First-principles data

## N on O's site with added H near the interface of amorphous HfO2 on amorphous InGa3Zn2O8, 2.3 Å into the amorphous InGa3Zn2O8 from interface 1
HSE06 results
remark: one site in one model; a metastable level; the glass itself may hold the carrier; this method missed its lab check
defect level (+2/+1) above EV of a-InGa3Zn2O8: 2.26 eV
defect level (+1/0) above EV of a-InGa3Zn2O8: 0.97 eV